DFT results

When KInSbH (R3m) is calculated with r2SCAN+D3(BJ), the calculated smallest direct gap is 1.298 eV.
We ran PET-OMat-S (machine-learned potential) on an iodine dopant on a selenium site (I_Se) (3-fold site) in γ-GeSe4Sr2 (1 in 16) and found that its substitution energy is 0.27 eV.
When Ag8Sn (I4/mmm) is calculated with PET-OMat-S (machine-learned potential), the lowest optical phonon at the zone centre (negative if imaginary) is 71.23 cm⁻¹.
When Co2La2Mg3 (C2/m) is calculated with MACE-MPA-0 (machine-learned potential), the volume is 22.5 Å³ per atom.
When the (100) surface of K2CuO2 (I4/mmm) (7.7 Å film) is calculated with DFT-LDA, the magnetic moment is 0.00 μB per atom.
We ran vdW-DF2 on a hafnium dopant on a zirconium site (Hf_Zr) in CuPd9Zr2 (P4/mmm) (1 in 4) and found that its density of states within about 0.4 eV of the Fermi level is 0.607 states/eV per atom.
When Cd3HgSSe3 (Amm2) is calculated with Stillinger-Weber (force field), the transverse speed of sound in a polycrystal is 2.187 km/s and the elastic Debye temperature is 241.5 K.
We ran PBEsol+DMFT on alpha-K3NiO2 and found that its largest lasting moment of a d shell in the paramagnet is 1.037 μB and its largest instantaneous moment of a d shell is 1.189 μB.